Simulation summary

r²SCAN+rVV10 gives the reaction O-H* + Ta(NMe2)5 → O-Ta(NMe2)4* + HNMe2 (first ligand exchange) on dimerized silicon (100)-(2×1) whose dimers each carry one hydrogen atom and one OH group, the latter always on the same side of the row (1.18 nm² supercell) a d(Ta–O) of the new bond in the product of 1.96 Å.